compound, symmetry, system, method, remark, result
glassy In2O3, -, "mean spectrum of 8 random O atoms, sample 4, generated by quenching, no defect introduced, smeared by 1 eV, energy axis anchored to the peak position measured for ZnO", LAK with a full core hole on r2SCAN geometries, such values missed their lab check; a learned potential made the glass, oxygen K-edge XAS onset (0.25 Mb cross-section threshold) 531.59 eV; intensity-weighted mean energy of the O K-edge absorption (528–548 eV) 538.22 eV; energy of the 1st of 2 peaks in the oxygen K-edge X-ray absorption spectrum 533.5 eV; hν at the 2nd of 2 O K-edge absorption maxima 538.0 eV
diamond cubic Si, Fd-3m, "Ir on Si's site, neutral, 1 unpaired electron, 1e20 defects/cm³", PBEsol (partly with r2SCAN force constants) + T-matrix and Boltzmann transport, "the same calculation in r2SCAN missed its lab check; leaves out scattering by the defect's spin or reorientation; rough, as its electronic state depends on the k-points", mean phonon-defect scattering rate τ⁻¹ at 1 THz from the mass perturbation V_M alone 1.6 ns⁻¹; mean phonon-defect scattering rate τ⁻¹ at 1.5 THz from the mass perturbation V_M alone 18 ns⁻¹; mean phonon-defect scattering rate τ⁻¹ at 2 THz from the mass perturbation V_M alone 330 ns⁻¹; mean phonon-defect scattering rate τ⁻¹ at 3 THz from the mass perturbation V_M alone 77 ns⁻¹; mean phonon-defect scattering rate τ⁻¹ at 4 THz from the mass perturbation V_M alone 50 ns⁻¹; mean phonon-defect scattering rate τ⁻¹ at 6 THz from the mass perturbation V_M alone 59 ns⁻¹
non-crystalline In-Zn oxide of metal composition In:Zn = 1:1, -, "In atom (neighbours O at 2.15, 2.16, 2.19, 2.20, 2.24 and 2.54 Å; nearest metal Zn at 3.18 Å; 3.71 Å from the defect) at interstitial H (charge +1; as a hydroxyl; nearest metals In at 2.5 Å, In at 2.7 Å, In at 2.7 Å, Zn at 2.8 Å and Zn at 2.9 Å)", r2SCAN meta-GGA, "such values missed their lab check, which had only other elements; a learned potential made the glass; includes a lasting rearrangement of the glass", ¹¹⁵In NMR quadrupolar coupling parameter C_Q 127 MHz; asymmetry parameter η of the electric field gradient tensor 0.20
Al2O3 on Ga-terminated GaAs(001), -, Al atom (bonded to 6 O at 1.80 to 2.19 Å; 2.0 Å into the amorphous Al2O3 from the interface) in a stack, PBEsol ΔSCF on HSE06 geometries, atoms' shifts narrowly missed their lab check; one small model of the interface; the frozen core made Al's shifts 12% off in test molecules, "Al 2p XPS peak shift towards higher binding energy from the average position inside the amorphous Al2O3 -1.00 eV; Al 2p XPS shift (initial-state part, referenced to the average peak position inside the amorphous Al2O3 film) -0.67 eV; screening contribution to the Al 2p binding energy shift relative to the average in the amorphous Al2O3 interior -0.33 eV"
aqueous complexation reaction [Bi(H2O)8]³⁺ + C2H4NO2⁻ = [Bi(C2H5NO2)(OH)(H2O)3]²⁺ + 4 H2O, -, "ligand, in any protonation state: glycinate", DLPNO-CCSD(T)/CBS//B3LYP-D4 plus ωB97M-V/SMD solvation with no outer waters, the same calculation in ωB97M-V/SMD missed its lab check; the method's mean absolute error on like measurements is 9.5 log units, log10 K_assoc at T = 25 °C 23.3
"CsCl-type RuSi(110) / NaCl-type TiN(111) (7 atomic planes, N-terminated) / CsCl-type RuSi(110) junction", -, "bottom-to-top order, 7:11:7 commensurate interface supercell (surface cells per layer), max. strain 2.6%, layer-to-layer twist of close-packed rows 17°, then 17°", r2SCAN + Landauer transport, this method missed its lab check on sharp joins of pure metals; an idealized interface, "resistance-area product 7.94 fΩ m²; mean electron reflectance 75.8 %; area-normalised Landauer conductance, G/A 0.09538 ×10¹⁵ S/m²"
beta-Si3N4, P63/m, "Mg on Si's site next to a vacancy of N, charge -2, spin 1/2, on the N site with 3 Si at a mean 1.73 Å, about Cs symmetry, nucleus: Mg with 3 N at 1.99 to 2.00 Å, part of the defect, 2.72 Å from the atom with the most spin", PBEsol on HSE06 geometries, the isotropic part lacks core polarization, ²⁵Mg isotropic hyperfine coupling constant 0.19 MHz; dipolar hyperfine constant b(²⁵Mg) with A∥ = a + 2b -1.03 MHz
bcc Mo(110) / Pnma Rh2Si(010) junction, -, "bottom-to-top order, 6:1 surface-cell match, maximum strain 2.4%, 5° twist between close-packed rows of successive crystals", LAK + Landauer transport, the same calculation in r2SCAN missed its lab check on sharp joins of pure metals; an idealized interface, "resistance-area product 2.75 fΩ m²; electron reflection coefficient R (mean), bottom Mo side incidence 79.2 %; R̄ (incident from the upper Rh2Si) 51.0 %; area-normalised Landauer conductance, G/A 0.2363 ×10¹⁵ S/m²"
a-InGaZnO4 at a low density of 5.24 g/cm³, -, "In atom (with a share of the trapped electrons; neighbours O at 2.16, 2.18 and 2.19 Å; nearest metal Ga at 3.07 Å; 2.86 Å from the defect) at interstitial H (charge -1; as a hydroxyl; nearest metals Zn at 2.4 Å, In at 2.7 Å, Zn at 2.8 Å, In at 2.9 Å and In at 2.9 Å)", r2SCAN meta-GGA, "such values missed their lab check, which had only other elements; a learned potential made the glass; it may ionize in a larger cell; metals trap two of the electrons, and in HSE06 such forms are almost never as stable as charge +1", ¹¹⁵In NMR quadrupolar coupling parameter C_Q -111 MHz; asymmetry parameter η of the electric field gradient tensor 0.58
Ni(cyclo[CCHCHCHCH])(CH2CHCH2) adsorbed on Al/Ni-terminated NiAl(110), -, -, rev-vdW-DF2, -, "adsorbate net charge from Bader charge analysis -0.97 e; ΔWF on adsorption, 0.94 nm² per adsorbate -0.96 eV; top harmonic vibrational frequency of the adsorbed species 3128 cm-1"
"TiN (100), bare", -, "reaction BuNH2 → C4H10N* + H* (by C-H scission, with the H going to the surface's N; BuNH2 = butylamine), 1.16 nm² supercell", rev-vdW-DF2//r2SCAN+rVV10, not checked against measurements, "reaction energy with the products still adsorbed, referenced to the separated reactants 0.12 eV"
slab of Al0.25Ga0.75N with Si3N4-covered polar faces, -, Si atom (bonded to 3 N at 1.76 to 1.82 Å; 1.6 Å from the defect's centre; 3.8 Å into the amorphous Si3N4 from the interface at the metal face (0001) of Al0.25Ga0.75N) at an N vacancy (charge -1; 3.4 Å into the amorphous Si3N4 from the interface at the metal face (0001) of Al0.25Ga0.75N) in a stack, HSE06 ΔSCF, atoms' shifts narrowly missed their lab check; one small model of the interface; the frozen core made Si's shifts 12% too large in test molecules, "Si 2p BE shift (reference: mean peak position inside the amorphous Si3N4, defect absent) -2.23 eV"